Calculated properties

- CH3-functionalized α-cristobalite SiO2(101) with 4.9 Si–CH3 sites/nm², C atom (in C4H12N2Sn, which has no bond to the surface; bonded to 3 H and N; one of 4 alike) of reacted Sn(NMe2)4 (split into C7H21N3Sn (with CH3 from the slab, with no bond to the surface) and C2H6N (on Si)), coverage 0.61 per nm²: r²SCAN ΔSCF on r²SCAN+rVV10 geometries (remark: not checked against measurements; other products may be lower) core-level C 1s binding-energy shift (relative to C bonded to 3 H and N in gaseous Sn(NMe2)4) -0.95 eV, initial-state part of the C 1s shift (relative to C bonded to 3 H and N in gaseous Sn(NMe2)4) -0.34 eV, final-state (screening) part of the C 1s shift (relative to C bonded to 3 H and N in gaseous Sn(NMe2)4) -0.61 eV